PBEsol gives triclinic ordered Al₀.₇₅In₀.₂₅Se in P1 (remark: doubtful: it includes the strain energy of another functional's geometry) an E_mix (ref. InSe and AlSe, both C2/m) of 1.186 meV/atom.